{"formula": "(100)-oriented MgCd4S4Te surface", "sg": "I-4m2, No. 119", "case": "6.4 Å film", "xc": "PBE", "ionization potential (IP) [eV]": 5.12}
{"formula": "SnGe5C6", "sg": "P31m, No. 157", "xc": "PBEsol", "Vickers hardness (empirical model) [GPa]": 20.98, "polycrystalline longitudinal sound velocity [km/s]": 7.666, "transverse sound velocity vt of the polycrystalline aggregate [km/s]": 4.756, "Debye temperature from elastic constants [K]": 673.0}
{"formula": "Sn2GeSi3N8", "sg": "Pm, No. 6", "xc": "LDA", "mean atomic volume [Å3/atom]": 12.4}
{"formula": "Zr4CN3", "sg": "Cmmm, No. 65", "case": "O substituting for N (O_N) (site 2 of 2), 1 in 12", "xc": "PBE", "substitution energy E_sub [eV]": -1.75}
{"formula": "SnGe4SeTe4", "sg": "Cm", "case": "neutral Sn interstitial, 30-atom cell, from the pure elements", "xc": "TPSS", "remark": "doubtful: it includes the strain energy of another functional's geometry", "ΔEf [eV]": 2.00}
{"formula": "HfZrS4", "sg": "C2/m, No. 12", "xc": "PBE+D3(BJ)", "lattice constant a [angstrom]": 13.08, "lattice parameter b [angstrom]": 3.622, "lattice constant c [angstrom]": 6.269, "theoretical density [g/cm3]": 5.068, "⟨dNN⟩ [angstrom]": 2.542, "β (conventional cell) [°]": 118.6}
{"formula": "(010)-oriented Ta3CN2 surface", "sg": "Amm2, No. 38", "case": "9.2 Å film", "xc": "LDA", "WF [eV]": 4.52}
{"formula": "GeSi2N4", "sg": "I-42d, No. 122", "xc": "PET-MAD-S 1.6 (machine-learned potential)", "mean atomic volume [Å3/atom]": 10.1}
{"formula": "TiSnTe4", "sg": "P2/m, No. 10", "xc": "LDA", "DOS near EF (about ±0.4 eV) [states/eV per atom]": 0.577}
{"formula": "(11-20)-oriented TaNbN surface", "sg": "P3m1, No. 156", "case": "4.6 Å film", "xc": "PBEsol", "DOS near EF (about ±0.2 eV) [states/eV per atom]": 0.769}
{"formula": "(11-20)-oriented BaSrHgAs2 surface", "sg": "P3m1, No. 156", "case": "9.2 Å film", "xc": "PBE", "electron affinity [eV]": 2.98}
{"formula": "MgYTl", "sg": "P-62m", "case": "(10-10) surface, 19.6 Å film", "xc": "PBE", "surface formation energy [J m⁻²]": 1.12}
{"formula": "(11-20)-oriented AlInO3 surface", "sg": "R3c, No. 161", "case": "5.2 Å film", "xc": "LDA", "electron affinity [eV]": 5.24}
{"formula": "(001)-oriented CdO surface", "sg": "Fm-3m, No. 225", "case": "11.8 Å film", "xc": "RPBE", "remark": "doubtful", "WF [eV]": 4.72}
{"formula": "BiSbSe3", "sg": "R3m", "case": "sheet, 3 layers", "xc": "HSE06", "calculated band gap Eg [eV]": 0.55}
{"formula": "(001)-oriented rutile HfO2 surface", "case": "6.4 Å film", "xc": "HSE06@PBE", "ionization potential (IP) [eV]": 7.68}
{"formula": "rhombohedral BiAlO3", "xc": "LDA", "hole effective mass mh* harmonically averaged over directions [m₀]": 1.935}
{"formula": "ScTaO4", "sg": "C2/c, No. 15", "xc": "PBE0", "calculated max. energy gap near EF [eV]": 6.161, "calculated E_LUMO − E_HOMO [eV]": 6.161}
{"formula": "(11-20)-oriented Mo2N surface", "sg": "R-3m, No. 166", "case": "5.8 Å film", "xc": "PBE", "DOS near EF (about ±0.2 eV) [states/eV per atom]": 0.730}
{"formula": "Co6NiRuSi16", "sg": "Fm-3m, No. 225", "xc": "GFN1-xTB (tight binding)", "mean atomic volume [Å3/atom]": 14.2}
{"formula": "Ba3SrO4", "sg": "Pm-3m, No. 221", "case": "neutral O vacancy (V_O) (next to 6 Ba), 32-atom cell", "xc": "PBE", "remark": "doubtful: the moment doesn't fit the electron count, so bands are partly filled on this k-mesh", "M_tot per cell [μ_B]": 1.704, "max. atomic spin moment ms [μ_B]": 0.032}
{"formula": "MoGeSi", "sg": "I4mm, No. 107", "case": "Ga substituting for Si (Ga_Si), 1 in 9", "xc": "PBEsol", "lattice constant a [angstrom]": 3.245, "lattice constant c [angstrom]": 8.047, "⟨d⟩ from the doped site to its 10 NNs [angstrom]": 2.682, "volumetric strain based on volume per atom [%]": 0.636}
{"formula": "B2NAs", "sg": "Pm, No. 6", "xc": "LDA", "DOS near EF (about ±0.4 eV) [states/eV per atom]": 0.131}
{"formula": "Nb2CO", "sg": "P-62m, No. 189", "xc": "r2SCAN", "remark": "doubtful: it includes the strain energy of another functional's geometry", "E_f [eV atom⁻¹]": -1.32}